BiLa3O6 [No. 11] / r2SCAN / crystal density: 7.39 g/cm³ / E_coh per atom: 6.18 eV atom⁻¹
In3PdBa4 [No. 25] / r2SCAN / net magnetic moment μ: 0.00 Bohr magnetons per atom
sodium tellurite [No. 14] / the study of doping limits (r²SCAN, against HSE06's band edges) / n-type doping limit below the conduction band minimum: 0.97 eV / p-type Fermi-level pinning energy above the valence-band maximum: 0.44 eV
Nd2Ta2O7Cl2 [C2/m] / HSE06 / E_form: -3.11 eV atom⁻¹
Al6AuLi5Rb12H36 [No. 148], no spin / r²SCANh / E_form: -0.32 eV atom⁻¹
Al2Zn5S8 [No. 119] / r²SCAN+rVV10 / calculated energy band gap: 2.98 eV
tetraphosphorus hexasulfide [No. 14] / r²SCAN+rVV10 / bulk modulus K: 12 GPa
V2P4S13 [No. 2], (10-1)-oriented surface / r²SCAN+rVV10 / surface energy: 0.10 J/m2
cubic Sn2K2O3 / r²SCAN+rVV10 / calculated energy band gap: 1.36 eV
K2SeHBr [No. 11] / r²SCAN+rVV10 / crystal density: 2.73 g/cm³ / formation energy ΔE_cp relative to the most competing phases: 9 meV/atom / E_coh per atom: 2.95 eV atom⁻¹
SrZnAs2O7 [P21/c], (001) surface / r2SCAN / surface energy: 0.75 J/m2
ScNiBa2PO3 [No. 129] / r2SCAN / crystal density: 5.52 g/cm³ / formation energy ΔE_cp relative to the most competing phases: -5 meV/atom / E_coh per atom: 5.67 eV atom⁻¹ / total DOS at the Fermi energy: 0.19 per eV per atom
SnInPt6 [No. 225], (211)-oriented surface / r2SCAN / surface energy: 1.67 J/m2
RbAg3Te2 [C2/m] / r²SCANh / net magnetic moment μ: 0.00 Bohr magnetons per atom
SrMo2O11Se2 [No. 2] / r²SCAN+rVV10 / single-particle level of the hole polaron measured from the VBM: 1.32 eV / hole self-trapping energy: 0.486 eV
Pb2Ca2TlTe5 [No. 139] / r2SCAN / net magnetic moment μ: 0.00 Bohr magnetons per atom
IrS4 [C2/m] / r2SCAN / volume per atom: 19.8 Å³ per atom
strontium zirconate [No. 63] / HSE06 / calculated minimum direct energy gap: 5.13 eV
Mg2SnO4 [Pbam], face: (1 1 1) / a search for surface states (r²SCAN) / calculated energy range of the band gap covered by surface states: 0.89 eV / calculated in-gap extent of occupied surface states above the bulk VBM: 0.25 eV / calculated extent of unoccupied surface states into the band gap: 0.64 eV
TlRbSe3 [No. 36], (110)-oriented surface / r2SCAN / surface energy: 0.20 J/m2
Mn24BrF47 [No. 1] / r²SCAN+U / crystal density: 4.02 g/cm³ / formation energy ΔE_cp relative to the most competing phases: 13 meV/atom
ordered Mg0.875Zn0.125AlON [No. 1] / HSE06 / volume per atom: 11.1 Å³ per atom
wurtzite-stannite ZnAg2SiS4 / HSE06 / calculated energy band gap: 2.51 eV [measured: ZnAg2SiS4 (monoclinic, Pc): band gap 3.28 eV (direct)]
AuHf7O16 [P1], (001) surface / r2SCAN (remark: may be polar) / surface energy: 1.22 J/m2